Simulation summary

CaSb2Se2F4 in I4/mmm
functional: DFT (r2SCAN)
net magnetization: 0.00 μB/atom

scheelite-type sodium pertechnetate
functional: DFT (r2SCAN)
net magnetization: 0.00 μB/atom

Co2PtTe6 in P-31m
functional: r2SCAN+rVV10
net magnetization: 0.00 μB/atom

Ga4SnO7 in Pmn21
functional: DFT (r2SCAN)
net magnetization: 0.00 μB/atom

Pt$_5$Ir in No. 12
functional: DFT (r2SCAN)
net magnetization: 0.00 μB/atom

CoHoSi in No. 62
functional: revTPSS
remark: 4f moments left out
net magnetization: 0.00 μB/atom

Co$_2$Mg$_3$Nd$_4$ in No. 10
functional: DFT (r2SCAN)
remark: 4f moments left out; the magnetic order is undecided
net magnetization: 0.00 μB/atom

RuNiLu in No. 74
functional: DFT (r2SCAN)
net magnetization: 0.00 μB/atom

NiO(OH) in Cm
functional: r2SCAN+U
net magnetization: 0.25 μB/atom

Cd$_3$Ti$_3$O in No. 227
functional: DFT (r2SCAN)
remark: the magnetic order is undecided
net magnetization: 0.00 μB/atom

Y3TaN4 in Cmmm
functional: DFT (r2SCAN)
net magnetization: 0.00 μB/atom

IrNiSi in No. 62
functional: DFT (r2SCAN)
net magnetization: 0.00 μB/atom